r2SCAN+rVV10 run on clean (-111) face of ZrO2 in the monoclinic phase, surface O atom (bonded to 2 Zr, and to Si of the adsorbate; 0.2 Å above the adsorbate-free surface's top heavy atom) beside reacted SiH2I2 (split into H2ISi (on O and Zr) and I (on Zr)), surface concentration Γ = 0.75 nm⁻² (remark: other products may be lower) finished: d_min(O–Zr) = 2.24 angstrom, longest O–Zr bond = 2.28 angstrom, O–Si bond length to the adsorbate = 1.62 angstrom